| formula | symmetry | theory | calculated min. direct gap [eV] | bandgap calculated with spin–orbit coupling (SOC) [eV] | calculated minimum vertical band gap in the presence of SOC [eV] |
|---|---|---|---|---|---|
| Sr2SnSe4 | #40 | DFT-HSE06 | 2.90 | 2.77 | 2.77 |